Relaxed structures from a DFT study of the gas-phase oxidative addition Rh(acac)(cod) + CH4 → RhH(acac)(CH3)(cod); acac: acetylacetonate, cod: 1,5-cyclooctadiene

They can include metastable forms and fragments. Learned potentials proposed many of the starting structures.

A free molecule (14 C, 23 H, 2 O and 1 Rh atoms, singlet), relaxed in ωB97X-D3(BJ):
40
pbc="F F F"
Rh 0.163 -0.363 -0.656
C 0.705 0.487 -2.416
H 0.492 1.566 -2.336
H 0.163 0.08 -3.286
H 1.785 0.344 -2.577
C 4.136 0.688 0.764
H 4.274 -0.168 1.442
H 4.583 1.585 1.212
H 4.659 0.449 -0.174
C 2.66 0.855 0.471
O 2.108 -0.183 -0.009
C 2.052 2.092 0.744
H 2.693 2.878 1.144
C 0.687 2.406 0.563
C 0.213 3.8 0.924
H -0.179 4.284 0.016
H -0.62 3.723 1.639
H 1.009 4.424 1.352
O -0.207 1.632 0.127
C -0.139 -2.014 1.014
H 0.906 -2.155 1.305
C -0.783 -0.906 1.477
H -0.212 -0.205 2.093
C -2.276 -0.669 1.365
H -2.798 -1.636 1.42
H -2.608 -0.101 2.248
C -2.7 0.107 0.101
H -3.773 -0.067 -0.103
H -2.584 1.183 0.291
C -1.899 -0.206 -1.146
H -1.955 0.567 -1.919
C -1.462 -1.471 -1.544
H -1.224 -1.591 -2.604
C -1.801 -2.762 -0.802
H -2.809 -2.663 -0.372
H -1.872 -3.576 -1.539
C -0.787 -3.172 0.282
H -1.271 -3.848 1.01
H 0.019 -3.755 -0.188
H 0.654 -1.637 -1.334
